Calculated properties

| formula | case | method | remark | ZFS parameter D (spin-spin only) [MHz] | magnitude of the transverse zero-field splitting from dipolar spin-spin coupling alone [MHz] |
|---|---|---|---|---|---|
| 4H-SiC | Al dopant on a Si site neighboring a Be dopant on a Si site, 4H polytype, charge -1, spin 1, on the hexagonal site of Si and the hexagonal site of Si, about C1 symmetry | HSE | such values missed their lab check; the ground state is unsure; not corrected for spin contamination | 2278 | 315 |